DFT results

| Formula | Space group | System | Functional | Remark | IP [eV] |
|---|---|---|---|---|---|
| InGeI₃(110) surface | Cmcm, orthorhombic | 4.1 Å thick | DFT (LDA) | doubtful: the cell's symmetry or starting geometry may have kept it from a lower structure | 6.1 |
| Bi₂S₂Se | - | isolated sheet | DFT-r2SCAN | - | 6.6 |
| ilmenite-type zinc metasilicate(112̄0) surface | - | 9.5 Å thick | DFT-r2SCAN | - | 7.4 |
| beta-CsBiS2 | P21/c | (001) surface, 7.2 Å film | HSE12s | - | 4.9 |
| Ag₂HfCl₆ | P3̄1m, trigonal | isolated sheet, 1 layer thick | HSE06+D3 | - | 7.9 |
| Sr₂UCu₂S₅(010) surface | C2/m, monoclinic | 7.8 Å thick | DFT-HSE06 | - | 4.5 |
| Be₂ZnSe₃(010) surface | Cc, monoclinic | 11.3 Å thick | DFT (LDA) | - | 6.0 |
| Cu₂GeO₃(010) surface | Cc, monoclinic | 10.6 Å thick | vdW-DF2 | - | 6.2 |